Formula  Symmetry  System  Method  Remark  Result
CsCrVCl$_{6}$  P312  neutral v$_{\mathrm{Cl}}$, 27-atom cell  HSE  doubtful  calculated widest gap near the Fermi level 1.614 eV
W$_{5}$Mo$_{7}$  P2/m  neutral V$_{\mathrm{W}}$ (site 4 of 4), 24-atom cell  GGA-PBEsol  -  density of states within about 0.4 eV of the Fermi level 0.583 states/eV per atom